Calculated properties

According to PBEsol (partly with r²SCAN force constants) + T-matrix and Boltzmann transport, a titanium atom occupying an aluminum lattice site in zincblende aluminum antimonide (RTA at 300 K, q = -1, S = 2/2, n_def = 1×10²⁰ cm⁻³, without phonon–carrier scattering) (remark: the same calculation in r2SCAN missed its lab check on dopants that give free carriers; the defect's scattering is probably a little low; leaves out scattering by the defect's spin or reorientation) has a phonon frequency at 50% thermal conductivity accumulation of 1.1 THz and a MFP at the 50% point of the phonon thermal conductivity accumulation function of 370 nm.
At the HSE06 (partly with r²SCAN force constants) + T-matrix and Boltzmann transport level, Mg on C's site in 3C-SiC in F-43m (neutral, Mg relaxed off the site, like an interstitial beside a vacancy, 1e20 defects/cm³, 300 K, relaxation-time approximation) (remark: the same calculation in r2SCAN missed its lab check; may not be converged in the phonon mesh; from a small supercell, whose images affect the defect strongly) shows a phonon frequency at 50% thermal conductivity accumulation of 1.9 THz and a MFP at the 50% point of the phonon thermal conductivity accumulation function of 3900 nm.